ZrGa (I4$_{1}$/amd); r²SCAN; plasma energy ħω_p along a 3.7 eV; c-axis plasma frequency 2.2 eV